Simulation summary

near-interface C dangling bond with three Si back-bonds at SiO₂ on both polar faces of 4H-SiC, in model 2, 0.8 Å into the 4H-SiC from interface 2, the C face, (000-1), of 4H-SiC against SiO2, total charge 0, reaction: C• + H2 → C-H + H by r2SCAN+rVV10 + transition-state theory with a kT/h prefactor (remark: one path at one site in one model; the same calculation in HSE06 missed its lab check) => log10 kf (kf in s⁻¹, ZPE-corrected) at 125 °C 3.3, log10 kf (kf in s⁻¹, ZPE-corrected) at 400 °C 7.4, log10 of the ZPE-corrected reverse rate constant in s⁻¹ at 125 °C 5.2, log10 of the ZPE-corrected reverse rate constant in s⁻¹ at 400 °C 8.6